DFT results

HfSn2S6 [P-31m], (0001) surface
functional: r²SCAN+rVV10
γ_surf: 0.13 J m⁻²

Ba-Pt-Zn compound BaPtZn [P4/nmm, tetragonal], (001) surface plane
functional: r²SCAN+rVV10
γ_surf: 0.39 J m⁻²